compound	symmetry	functional	calculated density [g/cm³]	average nearest-neighbor distance [Å]	a [Å]	unit cell dimension c [Å]	⟨d⟩ from the Sc site to its 6 NNs [Å]
tetragonal NOScV	#123	hybrid DFT (HSE06)	4.960	2.175	3.113	4.350	2.192